Relaxed structures from a DFT study of these cases:
- Pt on Si's site with added H near the interface of SiO2 on Si(001) (model 3)
- Pt on Si's site near the interface of SiO2 on Si(001) (model 3)

They can include metastable forms and reference structures, such as a clean host or a free molecule. Learned potentials proposed many of the starting structures, and made any amorphous part.

A periodic cell (H6O69PtSi132, charge -1, net moment 1 μB), relaxed in r2SCAN:
208
Lattice="10.8886 0 0 0 10.8886 0 0.5359 0.1607 30.0152" pbc="T T T"
O 2.831 8.169 0.146
O 8.339 2.683 0.239
Si 4.412 4.098 0.637
Si 1.675 7.081 0.609
Si 3.948 9.293 0.627
Si 1.302 1.262 0.72
Si 9.153 9.081 0.739
Si 7.262 1.547 0.771
Si 9.454 3.751 0.829
Si 7.469 7.355 0.763
Si 2.832 5.391 1.854
Si 5.594 8.184 1.94
Si 8.342 5.495 1.962
Si 0.105 8.186 1.964
Si 2.845 10.896 1.972
Si 5.689 2.75 2.05
Si 8.31 10.822 2.092
Si 0.061 2.594 2.177
Si 4.246 1.359 3.328
Si 1.507 4.059 3.325
Si 4.241 6.736 3.264
Si 1.473 9.538 3.347
Si 7.004 4.132 3.393
Si 9.734 6.763 3.374
Si 6.859 9.537 3.409
Si 9.647 1.236 3.515
Si 2.868 8.121 4.637
Si 2.874 2.707 4.695
Si 0.179 5.404 4.738
Si 5.577 5.43 4.717
Si 8.297 8.135 4.69
Si 8.309 2.705 4.758
Si 0.159 10.815 4.814
Si 5.549 10.899 4.765
Si 1.52 1.34 6.089
Si 6.934 1.359 6.112
Si 9.701 4.039 6.098
Si 4.229 4.059 6.08
Si 1.539 6.781 6.071
Si 6.951 6.776 6.073
Si 4.193 9.481 6.062
Si 9.649 9.461 6.113
Si 8.318 5.401 7.43
Si 0.148 8.109 7.443
Si 5.575 8.128 7.422
Si 2.853 10.846 7.438
Si 0.16 2.679 7.465
Si 5.58 2.71 7.46
Si 2.878 5.42 7.453
Si 8.302 10.861 7.454
Si 4.216 1.325 8.783
Si 9.669 1.327 8.829
Si 1.526 4.04 8.813
Si 6.963 4.056 8.816
Si 9.692 6.737 8.799
Si 4.239 6.778 8.83
Si 1.491 9.488 8.806
Si 6.929 9.478 8.784
Si 8.303 8.098 10.117
Si 5.554 10.836 10.117
Si 2.9 2.69 10.174
Si 8.304 2.689 10.196
Si 5.613 5.413 10.185
Si 11.042 5.375 10.17
Si 2.855 8.144 10.184
Si 11.033 10.843 10.18
Si 1.532 1.324 11.518
Si 6.878 1.294 11.476
Si 1.531 6.721 11.53
Si 6.983 6.763 11.55
Si 9.649 9.437 11.481
Si 4.199 9.542 11.541
Si 4.305 4.014 11.554
Si 9.659 4.074 11.566
Si 10.975 8.042 12.834
Si 5.595 8.17 12.831
Si 8.23 10.788 12.776
Si 11.069 2.692 12.852
Si 2.964 5.403 12.895
Si 5.678 2.658 12.951
Si 8.278 5.378 12.991
Si 2.865 10.908 12.958
Si 9.557 1.32 14.03
Si 1.435 9.417 14.103
Si 1.574 4.051 14.221
Si 4.341 6.815 14.247
Pt 6.776 4.197 14.344
Si 9.64 6.767 14.313
Si 6.89 9.51 14.253
Si 4.226 1.418 14.357
Si 8.249 2.717 15.397
Si 10.871 10.752 15.369
Si 2.821 8.14 15.51
Si 11.089 5.385 15.572
Si 8.268 8.197 15.645
Si 5.568 10.896 15.661
Si 3.082 3.018 15.755
Si 5.876 5.783 15.829
O 1.048 0.892 16.069
Si 10.014 3.638 16.688
Si 7.242 1.186 16.881
Si 4.219 4.682 16.936
Si 1.764 6.556 16.893
Si 3.987 9.626 16.873
Si 9.381 9.788 16.896
Si 0.783 2.041 17.181
O 2.296 2.642 17.214
Si 6.915 7.257 17.338
O 8.34 10.959 17.415
O 2.958 5.605 17.491
H 3.052 10.571 17.548
H 9.62 4.027 18.058
O 6.749 2.056 18.18
O 1.042 7.263 18.176
O 4.934 4.015 18.253
O 9.948 9.037 18.251
Si 5.374 8.628 18.423
O 11.168 1.268 18.521
Si 6.292 3.433 18.893
O 7.508 4.516 18.93
Si 10.591 7.711 18.94
O 9.556 6.455 18.965
Si 7.967 6.076 19.145
O 5.925 9.931 19.287
O 4.782 7.589 19.573
Si 10.909 1.278 20.107
O 5.894 3.079 20.414
O 11.029 8.153 20.442
O 9.324 1.233 20.508
O 0.682 2.634 20.659
O 0.681 10.808 20.719
O 7.734 6.359 20.752
Si 5.629 10.456 20.787
O 4.607 0.812 20.871
O 3.276 3.035 21.008
Si 4.584 7.705 21.175
Si 4.718 2.379 21.26
O 1.587 5.007 21.401
Si 10.916 9.471 21.367
O 7.024 10.969 21.404
Si 1.79 3.386 21.548
O 3.053 7.306 21.519
Si 8.592 0.302 21.625
O 4.959 9.225 21.617
O 9.336 9.752 21.628
O 5.523 6.693 22.012
Si 7.026 6.133 22.188
Si 2.332 6.106 22.324
O 7.01 4.573 22.658
O 5.188 2.58 22.803
O 0.768 9.205 22.775
O 8.766 0.993 23.073
O 1.53 2.856 23.053
O 3.464 5.267 23.125
O 1.337 6.727 23.431
O 7.734 6.982 23.378
Si 6.213 3.532 23.619
H 2.002 3.254 23.791
Si 0.674 8.104 23.948
O 10.036 7.785 24.295
Si 8.088 1.217 24.511
O 7.202 2.573 24.468
O 5.359 4.413 24.681
Si 3.919 5.134 24.657
Si 8.602 7.231 24.717
O 7.184 10.802 24.914
O 2.763 4.192 25.311
O 4.013 6.585 25.348
O 1.4 8.663 25.262
O 8.753 5.823 25.523
O 9.304 1.429 25.557
O 7.956 8.365 25.688
O 5.438 8.825 25.725
Si 6.883 9.556 25.919
H 2.859 10.631 25.891
O 0.758 2.678 26.156
Si 4.537 7.665 26.434
Si 2.162 9.463 26.439
Si 2.037 3.557 26.607
Si 10.158 2.233 26.659
O 9.368 3.614 26.996
Si 8.977 5.192 26.998
O 3.252 8.419 27.074
O 3.116 2.606 27.339
O 5.287 4.141 27.42
O 6.931 10.181 27.419
O 5.393 6.826 27.538
O 1.093 9.97 27.545
O 1.628 4.78 27.57
O 5.372 1.433 27.741
O 10.183 6.029 27.718
O 7.598 5.358 27.815
O 10.361 1.197 27.896
Si 4.568 2.807 28.017
Si 6.017 5.436 28.099
Si 6.154 0.219 28.494
Si 0.586 5.512 28.561
Si 11.025 10.763 28.581
O 9.919 9.73 29.175
O 1.393 6.704 29.292
H 7.717 7.282 29.344
O 5.105 10.171 29.299
O 7.221 0.914 29.477
O 4.418 3.1 29.602
O 10.93 4.415 29.606
H 2.36 2.353 29.732
O 5.769 5.341 29.704
O 0.963 0.314 29.894

A periodic cell (H6O69PtSi132), relaxed in r2SCAN:
208
Lattice="10.8886 0 0 0 10.8886 0 0.5359 0.1607 30.0152" pbc="T T T"
O 8.331 2.68 0.245
O 2.823 8.166 0.153
Si 4.403 4.093 0.637
Si 1.667 7.077 0.608
Si 3.94 9.29 0.628
Si 1.292 1.256 0.722
Si 9.143 9.075 0.738
Si 7.254 1.543 0.769
Si 9.447 3.748 0.831
Si 7.459 7.347 0.766
Si 2.823 5.386 1.854
Si 5.585 8.178 1.942
Si 8.331 5.487 1.968
Si 0.095 8.18 1.964
Si 2.836 10.891 1.975
Si 5.679 2.744 2.05
Si 8.301 10.816 2.091
Si 0.053 2.59 2.18
Si 4.237 1.355 3.329
Si 1.498 4.056 3.325
Si 4.23 6.73 3.265
Si 1.462 9.532 3.348
Si 6.99 4.123 3.399
Si 9.724 6.758 3.375
Si 6.85 9.532 3.408
Si 9.637 1.23 3.515
Si 2.857 8.115 4.638
Si 2.864 2.703 4.694
Si 0.169 5.399 4.738
Si 5.561 5.424 4.72
Si 8.287 8.13 4.689
Si 8.299 2.695 4.76
Si 0.148 10.808 4.815
Si 5.54 10.893 4.765
Si 1.511 1.335 6.086
Si 6.925 1.346 6.116
Si 9.69 4.033 6.095
Si 4.21 4.056 6.085
Si 1.525 6.777 6.072
Si 6.941 6.769 6.069
Si 4.184 9.476 6.059
Si 9.639 9.453 6.114
Si 8.308 5.395 7.425
Si 0.135 8.103 7.446
Si 5.564 8.119 7.417
Si 2.843 10.841 7.433
Si 0.148 2.673 7.461
Si 5.57 2.706 7.455
Si 2.855 5.417 7.462
Si 8.293 10.846 7.461
Si 4.205 1.323 8.773
Si 9.665 1.318 8.826
Si 1.498 4.034 8.823
Si 6.954 4.051 8.808
Si 9.677 6.728 8.802
Si 4.224 6.777 8.827
Si 1.483 9.484 8.802
Si 6.918 9.456 8.788
Si 8.298 8.081 10.133
Si 5.543 10.829 10.1
Si 2.888 2.686 10.163
Si 8.292 2.681 10.184
Si 5.599 5.405 10.173
Si 11.015 5.376 10.191
Si 2.844 8.143 10.183
Si 11.028 10.837 10.179
Si 1.528 1.325 11.509
Si 6.882 1.272 11.454
Si 4.288 4.016 11.54
Si 1.523 6.719 11.535
Si 9.645 9.431 11.483
Si 4.192 9.548 11.529
Si 9.629 4.045 11.586
Si 6.942 6.752 11.562
Si 10.972 8.041 12.838
Si 5.585 8.191 12.83
Si 8.231 10.784 12.776
Si 5.679 2.647 12.902
Si 11.075 2.689 12.853
Si 2.963 5.406 12.897
Si 2.873 10.921 12.945
Si 8.26 5.385 13.024
Si 9.572 1.31 14.02
Si 1.441 9.43 14.1
Si 1.574 4.053 14.219
Si 4.324 6.847 14.241
Pt 6.763 4.185 14.343
Si 6.897 9.509 14.254
Si 4.241 1.417 14.358
Si 9.646 6.772 14.352
Si 8.298 2.724 15.389
Si 10.889 10.762 15.373
Si 2.82 8.17 15.518
Si 11.11 5.387 15.59
Si 3.077 3.01 15.745
Si 8.272 8.21 15.66
Si 5.58 10.893 15.662
Si 5.922 5.854 15.776
O 1.061 0.911 16.064
Si 10.038 3.644 16.708
Si 7.251 1.187 16.881
Si 4.269 4.667 16.874
Si 1.797 6.567 16.892
Si 3.991 9.646 16.884
Si 9.41 9.796 16.898
Si 0.801 2.042 17.199
O 2.313 2.655 17.215
O 3.041 5.634 17.417
Si 6.925 7.27 17.36
O 8.369 10.979 17.397
H 3.061 10.602 17.549
H 9.618 4.028 18.069
O 6.784 2.065 18.174
O 4.993 4.031 18.19
O 1.079 7.235 18.194
O 9.994 9.034 18.232
Si 5.37 8.638 18.435
O 11.184 1.26 18.526
Si 6.322 3.444 18.887
O 7.541 4.523 18.92
Si 10.625 7.711 18.947
O 9.573 6.467 18.959
Si 7.991 6.08 19.162
O 5.938 9.939 19.279
O 4.778 7.598 19.573
Si 10.924 1.283 20.119
O 5.891 3.103 20.393
O 11.054 8.163 20.44
O 9.338 1.239 20.511
O 0.695 2.648 20.644
O 0.697 10.814 20.729
O 4.62 0.829 20.843
O 7.75 6.359 20.758
Si 5.639 10.469 20.783
O 3.284 3.052 20.986
Si 4.722 2.394 21.248
Si 4.586 7.716 21.182
O 1.594 5.018 21.403
Si 10.929 9.477 21.377
O 7.035 10.979 21.392
Si 1.801 3.398 21.544
O 3.058 7.314 21.524
Si 8.603 0.304 21.628
O 4.962 9.241 21.607
O 9.344 9.752 21.611
O 5.536 6.707 22.005
Si 7.034 6.139 22.199
Si 2.338 6.114 22.333
O 7.008 4.579 22.658
O 5.196 2.586 22.786
O 0.769 9.208 22.785
O 1.548 2.849 23.04
O 8.775 0.981 23.079
O 3.472 5.273 23.128
O 1.342 6.734 23.437
O 7.743 6.988 23.382
Si 6.215 3.532 23.619
H 2.003 3.246 23.79
Si 0.676 8.108 23.961
O 10.04 7.785 24.306
Si 8.086 1.21 24.515
O 7.204 2.568 24.457
O 5.356 4.404 24.683
Si 3.917 5.128 24.664
Si 8.604 7.233 24.728
O 7.176 10.798 24.912
O 2.756 4.184 25.306
O 1.404 8.67 25.271
O 4.01 6.576 25.36
O 8.747 5.822 25.529
O 9.296 1.422 25.566
O 7.956 8.367 25.694
O 5.435 8.817 25.723
Si 6.877 9.554 25.921
H 2.862 10.636 25.909
O 0.752 2.67 26.151
Si 4.535 7.662 26.441
Si 2.165 9.466 26.452
Si 2.027 3.552 26.603
Si 10.153 2.228 26.663
O 9.366 3.611 27
Si 8.97 5.188 27.004
O 3.253 8.418 27.084
O 3.104 2.606 27.344
O 5.274 4.141 27.425
O 6.921 10.179 27.42
O 5.391 6.827 27.547
O 1.611 4.777 27.563
O 1.093 9.967 27.56
O 5.361 1.432 27.744
O 10.169 6.028 27.73
O 7.59 5.348 27.821
O 10.358 1.196 27.904
Si 4.556 2.805 28.019
Si 6.01 5.432 28.103
Si 6.145 0.218 28.493
Si 0.577 5.509 28.561
Si 11.018 10.759 28.586
O 9.91 9.725 29.178
O 1.389 6.7 29.292
H 7.706 7.269 29.349
O 5.098 10.171 29.306
O 7.213 0.912 29.479
O 4.408 3.094 29.607
O 10.929 4.417 29.617
H 2.352 2.345 29.734
O 5.763 5.337 29.711
O 0.946 0.307 29.909

A periodic cell (H6O69PtSi132, charge +1, net moment 1 μB), relaxed in r2SCAN:
208
Lattice="10.8886 0 0 0 10.8886 0 0.5359 0.1607 30.0152" pbc="T T T"
O 8.325 2.689 0.247
O 2.816 8.176 0.156
Si 4.401 4.096 0.628
Si 1.66 7.085 0.6
Si 3.935 9.3 0.622
Si 1.286 1.265 0.713
Si 9.139 9.082 0.734
Si 7.251 1.549 0.765
Si 9.442 3.758 0.827
Si 7.453 7.356 0.762
Si 2.82 5.395 1.848
Si 5.58 8.189 1.939
Si 2.832 0.016 1.97
Si 8.325 5.499 1.967
Si 0.09 8.19 1.963
Si 5.677 2.754 2.051
Si 8.3 10.825 2.09
Si 0.05 2.601 2.175
Si 4.232 1.367 3.325
Si 1.493 4.069 3.319
Si 4.223 6.743 3.258
Si 1.458 9.545 3.342
Si 6.985 4.139 3.398
Si 9.718 6.77 3.373
Si 6.844 9.544 3.403
Si 9.634 1.243 3.51
Si 2.852 8.13 4.635
Si 2.859 2.718 4.69
Si 0.165 5.412 4.734
Si 5.555 5.444 4.719
Si 8.281 8.145 4.688
Si 8.297 2.709 4.758
Si 0.145 10.822 4.813
Si 5.535 10.906 4.762
Si 1.507 1.351 6.083
Si 6.919 1.362 6.11
Si 9.688 4.049 6.093
Si 4.205 4.073 6.079
Si 1.52 6.793 6.067
Si 6.933 6.792 6.072
Si 4.178 9.492 6.057
Si 9.634 9.469 6.109
Si 5.564 2.724 7.449
Si 8.301 5.413 7.42
Si 5.557 8.147 7.426
Si 11.02 8.121 7.442
Si 2.839 10.857 7.434
Si 0.146 2.688 7.462
Si 2.853 5.435 7.457
Si 8.289 10.866 7.458
Si 4.203 1.344 8.772
Si 9.661 1.333 8.823
Si 1.499 4.052 8.82
Si 6.947 4.068 8.801
Si 9.668 6.747 8.792
Si 4.218 6.795 8.824
Si 1.477 9.5 8.799
Si 6.914 9.492 8.797
Si 8.295 8.104 10.126
Si 5.539 10.873 10.121
Si 2.884 2.698 10.166
Si 8.288 2.703 10.181
Si 5.596 5.422 10.168
Si 11.011 5.399 10.178
Si 2.838 8.161 10.181
Si 11.021 10.851 10.18
Si 1.522 1.338 11.51
Si 6.894 1.319 11.486
Si 4.277 4.049 11.542
Si 1.509 6.739 11.525
Si 6.935 6.776 11.549
Si 9.637 9.449 11.482
Si 4.187 9.569 11.524
Si 9.641 4.053 11.571
Si 10.965 8.057 12.837
Si 5.579 8.211 12.824
Si 8.22 10.792 12.789
Si 5.63 2.679 12.94
Si 11.069 2.7 12.859
Si 2.931 5.418 12.892
Si 2.864 10.93 12.945
Si 8.284 5.425 12.99
Si 9.59 1.294 14.02
Si 1.441 9.434 14.1
Si 1.566 4.053 14.228
Si 4.288 6.868 14.204
Pt 6.851 4.177 14.346
Si 6.891 9.511 14.263
Si 4.224 1.411 14.387
Si 9.653 6.784 14.363
Si 8.328 2.681 15.428
Si 10.889 10.748 15.394
Si 2.81 8.172 15.531
Si 11.104 5.384 15.597
Si 5.843 5.84 15.716
Si 8.265 8.205 15.664
Si 5.573 10.885 15.675
Si 3.054 2.994 15.759
O 1.056 0.906 16.073
Si 10.052 3.643 16.732
Si 7.242 1.16 16.909
Si 4.243 4.644 16.875
Si 1.788 6.562 16.905
Si 3.988 9.637 16.897
Si 9.405 9.778 16.921
Si 0.797 2.022 17.225
O 2.305 2.643 17.234
Si 6.923 7.207 17.327
O 3.034 5.628 17.418
O 8.36 10.955 17.416
H 3.062 10.586 17.577
H 9.608 4.016 18.086
O 6.772 2.043 18.191
O 5.013 4.031 18.166
O 1.074 7.223 18.205
O 9.992 9.015 18.244
Si 5.364 8.593 18.429
O 11.17 1.229 18.533
Si 6.319 3.43 18.898
O 7.549 4.494 18.921
O 9.566 6.452 18.955
Si 10.621 7.694 18.968
Si 7.991 6.051 19.169
O 5.955 9.887 19.261
O 4.77 7.554 19.555
Si 10.916 1.255 20.134
O 5.864 3.108 20.393
O 9.33 1.205 20.511
O 11.048 8.141 20.457
O 0.686 2.625 20.642
O 0.698 10.789 20.735
O 4.638 0.807 20.804
O 7.735 6.344 20.753
Si 5.643 10.436 20.764
O 3.269 3.007 21.001
Si 4.568 7.686 21.169
Si 4.715 2.364 21.251
O 1.587 4.99 21.4
Si 10.934 9.456 21.399
O 7.037 10.932 21.381
O 3.041 7.286 21.503
Si 8.599 0.276 21.637
Si 1.788 3.371 21.555
O 4.941 9.215 21.575
O 9.35 9.729 21.633
O 5.522 6.683 21.991
Si 7.018 6.118 22.2
Si 2.328 6.09 22.33
O 6.995 4.556 22.647
O 5.205 2.545 22.783
O 0.783 9.188 22.799
O 1.522 2.829 23.049
O 8.759 0.973 23.076
O 3.469 5.254 23.12
O 1.341 6.712 23.438
O 7.718 6.972 23.382
Si 6.209 3.509 23.618
H 1.97 3.229 23.802
Si 0.668 8.08 23.969
O 10.024 7.759 24.276
Si 8.085 1.202 24.52
O 7.205 2.561 24.464
O 5.345 4.381 24.674
Si 3.913 5.118 24.659
Si 8.591 7.219 24.722
O 7.176 10.792 24.916
O 2.748 4.184 25.306
O 4.019 6.568 25.348
O 1.371 8.63 25.296
O 8.735 5.809 25.524
O 9.302 1.415 25.562
O 7.956 8.358 25.69
O 5.434 8.813 25.721
Si 6.877 9.545 25.921
H 2.841 10.608 25.879
O 0.75 2.672 26.155
Si 4.535 7.655 26.433
Si 2.154 9.445 26.45
Si 2.028 3.551 26.607
Si 10.153 2.225 26.661
O 9.36 3.604 27.002
Si 8.967 5.182 26.999
O 3.252 8.405 27.079
O 3.107 2.602 27.344
O 5.278 4.141 27.424
O 6.923 10.171 27.423
O 5.392 6.825 27.543
O 1.62 4.773 27.575
O 1.102 9.963 27.57
O 5.368 1.433 27.74
O 10.172 6.024 27.716
O 7.594 5.349 27.829
O 10.359 1.194 27.904
Si 4.56 2.804 28.014
Si 6.012 5.433 28.099
Si 6.147 0.217 28.487
Si 0.577 5.514 28.555
Si 11.02 10.759 28.584
O 9.908 9.726 29.177
O 1.381 6.709 29.29
H 7.7 7.275 29.346
O 5.094 10.177 29.303
O 7.21 0.909 29.484
O 4.41 3.092 29.606
O 10.923 4.43 29.62
H 2.343 2.354 29.724
O 5.76 5.342 29.71
O 0.937 0.31 29.916

A periodic cell (H6O69PtSi132, charge +2), relaxed in r2SCAN:
208
Lattice="10.8886 0 0 0 10.8886 0 0.5359 0.1607 30.0152" pbc="T T T"
O 2.819 8.183 0.159
O 8.334 2.692 0.25
Si 4.408 4.099 0.608
Si 1.664 7.089 0.583
Si 3.941 9.307 0.609
Si 1.29 1.266 0.691
Si 7.257 1.551 0.75
Si 7.455 7.356 0.747
Si 9.14 9.084 0.715
Si 9.452 3.764 0.816
Si 2.829 5.4 1.846
Si 5.586 8.192 1.934
Si 2.836 0.024 1.964
Si 5.681 2.757 2.049
Si 8.328 5.504 1.965
Si 0.09 8.196 1.961
Si 8.308 10.826 2.087
Si 0.066 2.605 2.167
Si 4.226 6.75 3.249
Si 4.236 1.372 3.317
Si 1.5 4.077 3.312
Si 1.464 9.551 3.329
Si 6.987 4.147 3.389
Si 9.722 6.776 3.367
Si 6.849 9.549 3.396
Si 9.641 1.254 3.495
Si 2.857 8.139 4.637
Si 2.864 2.725 4.69
Si 0.171 5.42 4.733
Si 5.56 5.455 4.721
Si 8.284 8.151 4.691
Si 5.54 0.025 4.761
Si 8.303 2.716 4.758
Si 0.15 10.829 4.811
Si 1.513 1.357 6.078
Si 6.924 1.37 6.104
Si 4.21 4.083 6.074
Si 9.695 4.057 6.09
Si 1.525 6.799 6.064
Si 6.936 6.802 6.073
Si 4.185 9.5 6.054
Si 9.639 9.477 6.104
Si 5.571 2.733 7.45
Si 8.306 5.419 7.422
Si 0.136 8.129 7.443
Si 5.56 8.159 7.436
Si 2.845 10.866 7.438
Si 0.153 2.695 7.466
Si 2.858 5.444 7.459
Si 8.293 10.876 7.462
Si 9.669 1.34 8.822
Si 4.212 1.353 8.772
Si 1.511 4.058 8.822
Si 6.953 4.075 8.8
Si 4.223 6.801 8.827
Si 9.672 6.755 8.788
Si 1.483 9.507 8.797
Si 6.921 9.506 8.802
Si 8.298 8.111 10.127
Si 5.544 10.893 10.136
Si 2.894 2.704 10.176
Si 8.295 2.713 10.185
Si 5.601 5.427 10.174
Si 11.016 5.407 10.177
Si 2.842 8.169 10.185
Si 11.026 10.858 10.184
Si 1.529 1.342 11.51
Si 6.915 1.33 11.501
Si 1.514 6.743 11.522
Si 6.939 6.786 11.549
Si 9.645 9.448 11.479
Si 4.191 9.579 11.525
Si 4.296 4.052 11.557
Si 9.652 4.059 11.569
Si 10.971 8.06 12.838
Si 5.579 8.218 12.825
Si 8.225 10.783 12.792
Si 11.072 2.701 12.863
Si 2.929 5.42 12.894
Si 5.644 2.683 12.974
Si 8.292 5.44 12.986
Si 2.866 10.935 12.95
Si 9.609 1.271 14.013
Si 1.446 9.434 14.101
Si 1.569 4.053 14.23
Si 4.274 6.883 14.197
Si 6.893 9.508 14.269
Si 4.226 1.408 14.403
Pt 6.881 4.186 14.358
Si 9.661 6.789 14.37
Si 8.327 2.643 15.41
Si 10.895 10.738 15.405
Si 2.804 8.173 15.539
Si 11.103 5.381 15.599
Si 5.819 5.853 15.696
Si 8.265 8.2 15.668
Si 5.571 10.875 15.684
Si 3.047 2.993 15.769
O 1.059 0.907 16.072
Si 10.04 3.636 16.714
Si 7.239 1.146 16.917
Si 4.24 4.643 16.876
Si 1.786 6.559 16.913
Si 3.985 9.632 16.906
Si 9.408 9.77 16.933
Si 0.788 2.017 17.229
O 2.291 2.65 17.238
Si 6.926 7.19 17.323
O 3.035 5.627 17.419
O 8.362 10.946 17.419
H 3.063 10.584 17.587
H 9.563 4.005 18.057
O 6.779 2.043 18.187
O 5.029 4.034 18.151
O 1.073 7.221 18.209
O 9.991 9.005 18.251
Si 5.361 8.58 18.434
O 11.155 1.219 18.526
Si 6.323 3.425 18.901
O 7.555 4.487 18.927
O 9.569 6.444 18.954
Si 10.623 7.687 18.98
Si 7.996 6.042 19.177
O 5.958 9.875 19.256
O 4.769 7.538 19.551
Si 10.912 1.247 20.133
O 5.856 3.102 20.389
O 9.327 1.195 20.508
O 11.05 8.135 20.465
O 0.685 2.621 20.627
O 0.701 10.783 20.729
O 4.643 0.798 20.798
O 7.733 6.347 20.752
Si 5.645 10.425 20.764
O 3.264 2.994 20.998
Si 4.563 7.674 21.168
Si 4.711 2.354 21.252
O 1.585 4.983 21.389
Si 10.94 9.454 21.406
O 7.04 10.916 21.379
Si 1.782 3.364 21.548
O 3.035 7.279 21.495
Si 8.6 0.268 21.64
O 4.939 9.204 21.567
O 9.357 9.725 21.642
O 5.516 6.671 21.986
Si 7.014 6.112 22.2
Si 2.322 6.082 22.323
O 6.996 4.549 22.64
O 5.205 2.538 22.781
O 0.796 9.187 22.802
O 1.508 2.823 23.041
O 8.758 0.976 23.073
O 3.466 5.249 23.112
O 1.336 6.703 23.432
O 7.708 6.968 23.381
Si 6.209 3.505 23.614
H 1.963 3.216 23.793
Si 0.668 8.072 23.965
O 10.019 7.76 24.259
Si 8.085 1.203 24.517
O 7.203 2.56 24.466
Si 3.914 5.117 24.648
O 5.347 4.382 24.668
Si 8.591 7.217 24.714
O 7.18 10.79 24.913
O 2.752 4.182 25.3
O 4.018 6.567 25.341
O 1.363 8.61 25.303
O 8.741 5.807 25.517
O 9.3 1.415 25.562
O 7.958 8.352 25.689
O 5.437 8.814 25.714
Si 6.882 9.541 25.912
H 2.833 10.602 25.853
O 0.753 2.671 26.15
Si 4.536 7.656 26.422
Si 2.155 9.441 26.437
Si 2.031 3.55 26.597
Si 10.155 2.228 26.654
O 9.367 3.607 27.006
Si 8.971 5.183 26.99
O 3.256 8.409 27.074
O 3.109 2.602 27.34
O 5.283 4.142 27.42
O 6.929 10.165 27.419
O 5.393 6.827 27.537
O 1.627 4.771 27.57
O 1.113 9.966 27.568
O 5.376 1.436 27.734
O 10.174 6.029 27.712
O 7.6 5.354 27.827
O 10.364 1.2 27.904
Si 4.564 2.805 28.001
Si 6.017 5.437 28.085
Si 6.154 0.218 28.472
Si 0.582 5.518 28.538
Si 11.025 10.762 28.571
O 9.911 9.728 29.166
O 1.387 6.714 29.279
H 7.699 7.272 29.333
O 5.101 10.185 29.299
O 7.216 0.909 29.478
O 4.414 3.091 29.6
O 10.933 4.443 29.619
H 2.344 2.352 29.698
O 5.766 5.346 29.701
O 0.934 0.305 29.917
